Computed values

crystal & symmetry & method & remark & result \\
\hline
BiTeI/WSe$_2$ bilayer & - & r2SCAN+rVV10 & - & binding energy E$_b$ 13.4 meV Å⁻²; vdW gap width 3.62 Å; interface dipole barrier 0.0175 eV \\
Sr0.5Pb0.5ZrO3/BaZrO3 on BaZrO3(001) & - & a dielectric-dependent hybrid + SOC & this method failed a lab check: barrier for electrons & band offset CBM(BaZrO$_3$) − CBM(Sr$_{0.5}$Pb$_{0.5}$ZrO$_3$) -0.183 eV \\
cubic CoGa(110)/cubic La$_2$O$_3$(110) interface & - & r2SCAN+rVV10 & - & shortest distance across the interface 1.93 Å; potential step due to the interface dipole 2.42 eV \\
Zr$_5$HfC$_5$ & Cm, #8 & DFT-r2SCAN & - & bulk modulus B$_0$ 195 GPa \\
I4/mmm In(110) on P4132 Nb3Al2C(100) & - & r2SCAN+rVV10 & - & work of separation 2.43 J/m^2; shortest distance across the interface 2.31 Å; contact potential difference (CPD) 0.0764 eV \\
NaCl-type NdN(100)/hexagonal MoTe$_2$(0001) heterojunction & - & r2SCAN+rVV10 with HSE06 band edges & 4f levels left out & band offset VBM(NdN) − VBM(MoTe$_2$) 0.775 eV; band offset CBM(NdN) − CBM(MoTe$_2$) 0.0621 eV \\
R-3m Sb(0001) on Pm-3m CsAu(110) & - & r2SCAN+rVV10 & - & shortest distance across the interface 2.77 Å; potential step due to the interface dipole 1.76 eV \\
bct In(101)/hexagonal Zr$_5$Al$_3$C(10$\bar{1}$0) interface, lattice match 2 & - & r2SCAN+rVV10 & - & work of separation 2.16 J/m^2; shortest distance across the interface 2.80 Å; contact potential difference (CPD) -0.714 eV \\
orthorhombic Sc$_2$S$_3$(001)/tetragonal PtS(101) interface & - & r2SCAN+rVV10 & - & work of separation 0.704 J/m^2; shortest distance across the interface 2.49 Å; potential step due to the interface dipole -0.602 eV \\
antiferroelectric PbZrO$_3$(011)/hexagonal MoTe$_2$(0001) interface & - & r2SCAN+rVV10 & - & work of separation 0.307 J/m^2; shortest distance across the interface 2.91 Å; potential step due to the interface dipole 0.0472 eV \\
a-HfSiO$_4$ with a Mg overlayer & - & DFT-r2SCAN & a learned potential made the glass; this method failed a lab check: effective work function on HfO₂ & effective work function of the metal on the dielectric 3.62 eV \\
P63mc InN(11-20) on Pna21 BiInO3(110) & - & r2SCAN+rVV10 with HSE06 band edges & - & band offset VBM(InN) − VBM(BiInO$_3$) 0.287 eV; band offset CBM(InN) − CBM(BiInO$_3$) -2.87 eV \\
cubic ThN(100)/orthorhombic Sr$_2$Sn(100) Schottky contact & - & r2SCAN+rVV10 with HSE06 band edges & this method failed a lab check: a barrier's change between two metals on one substrate & n-type Schottky barrier height -0.103 eV; p-type Schottky barrier height 0.630 eV \\
a-Al$_{0.5}$Sc$_{0.5}$O$_{1.09}$N$_{0.27}$ gate dielectric on 4H-SiC & - & r2SCAN with hybrid band edges & a learned potential made the glass; this method failed a lab check: barrier for electrons & band offset CBM(Al$_{0.5}$Sc$_{0.5}$O$_{1.09}$N$_{0.27}$) − CBM(4H-SiC) 0.570 eV \\
Fm-3m SrSe(100) on F-43m InSb(110) & - & r2SCAN+rVV10 with HSE06 band edges & - & band offset VBM(SrSe) − VBM(InSb) -1.42 eV; band offset CBM(SrSe) − CBM(InSb) 1.43 eV \\
Fm-3m TaN(100) on P42/nmc HfO2(101), fit 2 & - & r2SCAN+rVV10 & - & shortest distance across the interface 2.04 Å; potential step due to the interface dipole -0.338 eV \\
cubic SnTe(111)/hexagonal Si$_3$N$_4$(10$\bar{1}$0) interface & - & r2SCAN+rVV10 & - & work of separation 1.47 J/m^2; shortest distance across the interface 2.11 Å; potential step due to the interface dipole -0.951 eV \\
C2/m PaOBr3(10-1) on Pnma Nd2S3(100) & - & r2SCAN+rVV10 & - & work of separation 0.344 J/m^2; shortest distance across the interface 2.75 Å; potential step due to the interface dipole 0.176 eV \\
orthorhombic BaZnF$_4$(010)/zircon-type HfSiO$_4$(100) heterojunction & - & r2SCAN+rVV10 with HSE06 band edges & - & band offset VBM(BaZnF$_4$) − VBM(HfSiO$_4$) -1.16 eV; band offset CBM(BaZnF$_4$) − CBM(HfSiO$_4$) -1.28 eV \\
rhombohedral PdCoO$_2$(01$\bar{1}$2)/h-YInO$_3$(11$\bar{2}$0) Schottky contact & - & r2SCAN+rVV10 with HSE06 band edges & this method failed a lab check: a barrier's change between two metals on one substrate & n-type Schottky barrier height 0.722 eV; p-type Schottky barrier height 2.85 eV \\
hexagonal Hf$_5$Al$_3$N(10$\bar{1}$0)/rhombohedral CaSnF$_6$(01$\bar{1}$2) interface & - & r2SCAN+rVV10 & this method failed a lab check: work of separation & work of separation 1.40 J/m^2 \\
face-centered cubic Pt(100)/B2 NdHg(100) interface, lattice match 4 & - & r2SCAN+rVV10 & - & work of separation 4.73 J/m^2; shortest distance across the interface 2.66 Å; contact potential difference (CPD) 2.61 eV \\
cubic In$_2$O$_3$(110)/cubic Y$_2$O$_3$(110) heterojunction & - & r2SCAN+rVV10 with HSE06 band edges & - & band offset VBM(In$_2$O$_3$) − VBM(Y$_2$O$_3$) 0.162 eV; band offset CBM(In$_2$O$_3$) − CBM(Y$_2$O$_3$) -2.91 eV \\
P63/mmc Ti(10-11) on C2/c ZrMo2O8(001), fit 2 & - & r2SCAN+rVV10 & this method failed a lab check: work of separation & work of separation 4.76 J/m^2 \\
bcc Cs(110)/foordite SnNb$_2$O$_6$(100) interface & - & r2SCAN+rVV10 & this method failed a lab check: work of separation & work of separation 0.902 J/m^2 \\
I4/mcm KN3(112) on I-42m Ag2ZnSnS4(001) & - & r2SCAN+rVV10 with HSE06 band edges & - & band offset VBM(KN$_3$) − VBM(Ag$_2$ZnSnS$_4$) -0.852 eV; band offset CBM(KN$_3$) − CBM(Ag$_2$ZnSnS$_4$) 3.34 eV \\
Pd2Si on GaAs(110) & - & DFT-r2SCAN & - & areal energy density of the interface 1.03 J/m^2 \\
orthorhombic PtSi(100)/rhombohedral Te$_4$O$_9$(0001) Schottky contact & - & r2SCAN+rVV10 with HSE06 band edges & this method failed a lab check: a barrier's change between two metals on one substrate & n-type Schottky barrier height 1.21 eV; p-type Schottky barrier height 2.41 eV \\
face-centered cubic Al(111)/stannite-type Cu$_2$CdSnTe$_4$(101) Schottky contact, lattice match 4 & - & r2SCAN+rVV10 with HSE06 band edges & this method failed a lab check: a barrier's change between two metals on one substrate & n-type Schottky barrier height 0.150 eV; p-type Schottky barrier height 0.363 eV \\
orthorhombic RuB$_2$(110)/L-Mg$_2$NF(001) interface, lattice match 3 & - & r2SCAN+rVV10 & - & shortest distance across the interface 1.44 Å; potential step due to the interface dipole 2.77 eV \\
hexagonal Tc(0001)/monoclinic Al$_2$Ge$_2$O$_7$(11$\bar{1}$) Schottky contact & - & r2SCAN+rVV10 with HSE06 band edges & this method failed a lab check: a barrier's change between two metals on one substrate & n-type Schottky barrier height 1.25 eV; p-type Schottky barrier height 4.41 eV \\
F-43m InAs(110) on P63/mmc BaAgSb(10-10) & - & r2SCAN+rVV10 with HSE06 band edges & - & band offset VBM(InAs) − VBM(BaAgSb) -1.09 eV; band offset CBM(InAs) − CBM(BaAgSb) -1.15 eV \\